r2SCAN+D3(BJ)-ATM run on rhombohedral Bi2 Ga1 Sb1 Te6 (R3m, rhombohedral) finished: average volume per atom = 32.6 Å³ per atom
DFT-HSE06 run on trigonal Cd2 Mg3 Se6 Zn1 (P3m1, trigonal) finished: average volume per atom = 26.7 Å³ per atom
r2SCAN0 run on orthorhombic O2 Se1 (P212121, orthorhombic), 1 GPa finished: calculated minimum vertical band gap = 5.924 eV
PET-OMat-S (machine-learned potential) run on tetragonal Co4 Fe3 Si1 (I4/mmm, tetragonal) finished: lowest zone-center optical phonon frequency (negative if imaginary) = 170.7 cm-1
PBEsol+DMFT run on cubic Ag1 Al1 Pt1 Rh1 (F-43m, cubic) finished: largest paramagnetic-state d-shell local moment at long times = 0.110 μB, largest instantaneous d-shell magnetic moment = 1.175 μB, ratio of the quasiparticle effective mass to the band mass = 1.117
WC run on double perovskite MgLa2GeO6, under biaxial strain of -2% in the (0001) plane finished: calculated E_gap = 4.31 eV
PET-MAD-S 1.6+D3(BJ) (machine-learned potential) run on cubic K1 N2 P1 (Fd-3m, cubic) finished: longitudinal wave velocity of the polycrystalline aggregate = 10.24 km s⁻¹, transverse wave speed cT in a polycrystalline solid = 5.969 km s⁻¹, elastic-constant Debye temperature TD = 846.6 K
WC run on Ni2CuAl3 (P3m1), on the lattice of Ni2AgAl3 finished: density of electronic states g(E) within roughly 0.2 eV on either side of the Fermi level = 0.481 states/eV per atom
DFT-PBEsol run on CaLiGa3 (I-4m2), -1.5% uniaxial strain along [100] finished: average volume per atom = 18.9 Å³ per atom
GW (G0W0 from HSE06) run on B2In3N4P (I-4m2) finished: calculated E_gap = 0.87 eV
DFT-r2SCAN run on Co2Pt2Ni3 (C2/m), +2.4% uniaxial strain along [010], other dimensions held finished: calculated E_gap = 0.00 eV
PET-OMat-S (machine-learned potential) run on Sc2AgZn (Cmcm) finished: lowest zone-center optical phonon frequency (negative if imaginary) = 44.78 cm-1